{"formula": "Ga3Al3Sb2PAs3", "sg": "Cm", "xc": "LDA", "volume [Å³/atom]": 23.9}
{"formula": "LaScTa2O8", "sg": "P2", "xc": "MACE-MPA-0 (machine-learned potential)", "transverse speed of sound in a polycrystal [km/s]": 2.449, "elastic Debye temperature [K]": 347.6}
{"formula": "La6Co2Ni", "sg": "P-31m", "xc": "PBEsol", "density of states within about 0.2 eV of the Fermi level [states/eV per atom]": 1.045}
{"formula": "FeCo3 (11-20) surface", "sg": "R-3m", "case": "3.7 Å thick film", "xc": "PBEsol", "density of states within about 0.2 eV of the Fermi level [states/eV per atom]": 1.237, "largest spin moment on one atom [μB]": 2.918}
{"formula": "MnBiSe2Br", "case": "(001)-oriented film, ca. 13 Å thick, outermost bismuth exchanged for antimony", "xc": "LDA", "largest spin moment on one atom [μB]": 4.152}
{"formula": "Ta2WMoO11", "sg": "R3m", "case": "Zr substituting for Ta (site 2 of 2), 1 in 4", "xc": "rVV10", "calculated widest gap near the Fermi level [eV]": 2.504, "calculated gap between filled and empty levels [eV]": 0.000}
{"formula": "IrGa2O6", "sg": "Pnnm", "xc": "MACE-MPA-0 (machine-learned potential)", "remark": "without LO-TO splitting", "highest zone-center phonon [cm-1]": 684}
{"formula": "HfMoSb4 (010) surface", "sg": "Cm", "case": "5.4 Å thick film", "xc": "HSE06", "remark": "doubtful", "work function [eV]": 4.33}